Formula & Symmetry & System & Theory & Result \\
\hline
CdGeN2 & R3m & -1% biaxial strain in the (0001) plane & PET-OMAD-S (machine-learned potential) & cell volume per atom 13 Å³ per atom \\
CrMnP$_2$S$_6$ & C2 & +1.5% biaxial strain in the (001) plane & DFT (LDA) & net spin moment 0.7 Bohr magnetons per atom \\
Ga$_6$N$_5$P & Cm & - & MACE-MPA-0 (machine-learned potential) & bulk modulus B$_0$ 110 GPa \\
Mg$_2$V$_3$O$_8$ & P31c & - & DFT (r2SCAN) & largest atomic spin magnetic moment 1.010 μB \\